{"compound": "MnAl", "space_group": "P4/mmm", "system": "(101) facet, 10.7-Å-thick slab", "method": "r²SCAN", "calculated band gap [eV]": 0.00}
{"compound": "Sn6Ge5Si", "space_group": "P3m1", "system": "neutral tin vacancy (V_Sn) (site 6 of 6), 36-atom supercell, referenced to the pure elements", "method": "LAK", "remark": "doubtful: it includes the strain energy of another functional's geometry", "defect formation energy [eV]": 0.24}
{"compound": "Ba3Ga3Si2NbO14", "space_group": "P321", "system": "substitutional antimony impurity at the silicon site (Sb_Si), 1/4 substitution", "method": "GGA-PBEsol", "net spin moment of the cell [μB]": 1, "largest spin moment on one atom [μB]": 0.222}
{"compound": "ordered AlAs0.4Sb0.6", "space_group": "Cm", "system": "neutral aluminum vacancy (V_Al) (site 5 of 5), 70-atom supercell, referenced to the pure elements", "method": "GGA-PBEsol", "defect formation energy [eV]": 2.78}